Crystal & Space group & System & Theory & E$_{f}$ [eV atom⁻¹] \\
\hline
rhombohedral MgTiN$_{2}$ & R-3m & - & GGA-PBEsol & -1.45 \\
Ta13Cr3 & Amm2 & - & r²SCAN & 0.08 \\
monoclinic Pr$_{2}$Mo$_{2}$C$_{3}$ & P2$_{1}$/c & - & r²SCAN & -0.27 \\
cubic CdZn$_{3}$S$_{4}$ & P-43m & - & r²SCAN & -0.92 \\
cubic Y$_{4}$C$_{3}$ & Pm-3m & without spin polarization & r²SCAN & -0.24 \\
Sr2RuNbO6 & I4/m & - & r²SCAN & -2.70 \\
Li3Rh2Ga3 & R3m & - & r²SCAN & -0.57 \\
tetragonal Y$_{2}$Pt$_{4}$AlSi$_{3}$ & P-4m2 & - & r²SCAN & -1.21 \\
Na2WTe4O12 & C2/c & - & r2SCAN+rVV10 & -1.59 \\
Ca4AlZr4Ge7O28 & P1 & - & r²SCAN & -2.70 \\
trigonal CaBeO$_{2}$ & P3$_{1}$21 & - & HSE & -2.90 \\
Cu32C & Pm-3m & no spin & r²SCAN & 0.08 \\
hexagonal iron germanide & - & - & r²SCAN & 0.00 \\
Y2AgTe & Cmcm & - & r2SCAN+rVV10 & -0.93 \\
cubic CaPd$_{3}$O$_{4}$ & Pm-3n & - & r²SCAN & -1.36 \\
cubic Al$_{32}$O & P-43m & without spin polarization & r²SCAN & -0.11 \\
Hf2Nb2Rh & I4/mmm & - & r²SCAN & -0.41 \\
tetragonal TiPt$_{5}$Sb & P4/mmm & - & r²SCAN & -0.66 \\
monoclinic CuIn$_{2}$PSe$_{2}$ & Cc & - & HSE & -0.50 \\
monoclinic Ca$_{16}$Ge$_{16}$PN$_{31}$ & C2 & - & r2SCANh & -0.78 \\
monoclinic Sn$_{2}$Te$_{5}$ & C2/m & - & r²SCAN & -0.10 \\
Ti3PdZn2 & P4mm & - & r2SCAN+rVV10 & -0.35 \\
orthorhombic Ba$_{3}$O & Cmme & - & r2SCAN+rVV10 & -1.36 \\
Ag8Rh7AsS16 & Cm & - & r2SCANh & -0.47 \\